Simulation summary

Within PBE, the (100) surface plane of O₄RuW (space group Cmmm) (10.1 Å thick layer) is found to have a work function of 5.3 eV.
Within r2SCAN, a freestanding sheet of MoNbS₄ (space group Cm) (2-layer stack) is found to have a work function of 6.2 eV.